{"compound": "Na2SnI2Cl2", "space_group": "Cmmm", "method": "PBEsol", "remark": "doubtful", "average high-frequency dielectric constant": 4.420, "n_avg (long-wavelength limit, mean over directions)": 2.102}
{"compound": "Ga₂Pd₉Ta", "space_group": "#123", "system": "neutral vacant Ta site (Va(Ta)), supercell size: 48 atoms, reference: pure elements", "method": "r2SCAN+SOC", "remark": "doubtful: it includes the strain energy of another functional's geometry", "defect formation enthalpy ΔHf [eV]": 3.32}